Simulation summary

crystal; symmetry; theory; magnetic moment [μB/atom]
MgPt3Ga3; R-3; r2SCAN; 0.0